ScKTe<sub>2</sub> (P-42<sub>1</sub>m) was studied in PBEsol, where its lowest zone-center optical phonon frequency (negative if imaginary) equals -87.80 cm⁻¹.